Q: What does r2SCAN meta-GGA give for a TiN(001)/a-ZrO₂/TiN(001) stack (int. 1) (remark: one small model of the interface)?
A: The N-Zr bonds per unit interface area, from electrode N to oxide Zr is 6.0 per nm², the mean N-Zr bond length across the electrode/oxide interface is 2.46 angstrom, the Ti-O bonds per unit interface area, from electrode Ti to oxide O is 10.3 per nm² and the mean Ti-O bond length across the electrode/oxide interface is 2.12 angstrom.